## clean Si(001)-(2×1) surface, gain peak (mostly the symmetric B-H stretch of BH2 bonded to two Ge) in the infrared difference spectrum (after less before, reacting groups only, field normal to the surface, 20 cm-1 line width) of the step BH3(g) → BH2* + H* (at the two atoms of one dimer (bare Ge and bare Ge)), lateral cell size 2.4 nm²
r2SCAN+rVV10 results
remark: not checked against measurements; the product may have lower forms
height-matched single-line IR intensity gained per simulation cell: 17 km/mol

## amorphous Al2O3 with 7.2 OH per nm², gain peak (mostly the O-H stretch of OH bonded to Al and Hf) in the infrared difference spectrum (after less before, reacting groups only, field normal to the surface, 20 cm-1 line width) of the step O-H* + HfCl4 → O-HfCl3* + HCl, 1.1 nm² cell
r2SCAN+rVV10 results
remark: not checked against measurements; one small patch, and a learned potential made the glass; other bonds also changed, which the equation doesn't show; the product may have lower forms
height-matched single-line IR intensity gained per simulation cell: 31 km/mol

## (101) surface of α-cristobalite SiO2 with 4.9 Q³ silanols/nm², gain peak (mostly the O-H stretch of hydrogen-bonded OH bonded to Si) in the infrared difference spectrum (after less before, reacting groups only, field normal to the surface, 20 cm-1 line width) of the step O-Ru(C5H5)(CO)2* + H2O → O-Ru(OH)(CO)2* + CpH (earlier: RuCpEt(CO)2 binds at O-H and loses Et as C2H6), lateral cell size 1.6 nm²
r2SCAN+rVV10 results
remark: not checked against measurements; the product may have lower forms
height-matched single-line IR intensity gained per simulation cell: 540 km/mol

## amorphous InGaZnO4 with 6.9 OH per nm², gain peak (mostly the antisymmetric deformation of CH3 bonded to Si) in the infrared difference spectrum (after less before, reacting groups only, field normal to the surface, 20 cm-1 line width) of the step O-H* + SiMe3(NMe2) → O-SiMe3* + HNMe2, 1.2 nm² cell
r2SCAN+rVV10 results
remark: not checked against measurements; one small patch, and a learned potential made the glass; the product may have lower forms
height-matched single-line IR intensity gained per simulation cell: 3.9 km/mol